{"compound": "Ca2BiSbSe4F2", "space_group": "Imma", "method": "r2SCANh", "remark": "doubtful: it includes the strain energy of another functional's geometry", "formation energy referenced to the P4/nmm phases of CaBiSe2F and CaSbSe2F [meV per atom]": 4.334}
{"compound": "LaYO2", "space_group": "R-3m", "system": "(11-20) surface plane, 13.4-Å-thick slab", "method": "HSE06", "calculated electronic band gap [eV]": 0.00}
{"compound": "Ag5Al3", "space_group": "P-4m2", "system": "Si substituting for Al (next to 8 Ag and 4 Al), 1 in 12", "method": "HSE06", "DOS within ~0.4 eV of EF [states/eV per atom]": 0.230}
{"compound": "2H-stannic sulfide", "space_group": "P-3m1", "method": "r2SCAN+D3(BJ)", "conduction-band effective mass [m_e]": 0.46}
{"compound": "Ta2NbWS8", "space_group": "P3m1", "method": "r2SCAN+rVV10", "lattice parameter along the a axis [angstrom]": 3.288, "cell parameter along the c axis [angstrom]": 24.72}
{"compound": "CaTi2WO8", "space_group": "C2/m", "system": "(100) surface plane, 7.0-Å-thick slab", "method": "PBEsol", "ionisation energy [eV]": 7.16}
{"compound": "AsP", "system": "sheet", "method": "PBEsol", "ionisation energy [eV]": 5.66}
{"compound": "MgLa2Pd2", "space_group": "P4/mbm", "system": "neutral He_i, 30-atom cell, chemical potentials of the pure elements", "method": "PET-OMAD-S (machine-learned potential)", "ΔEf [eV]": 0.83}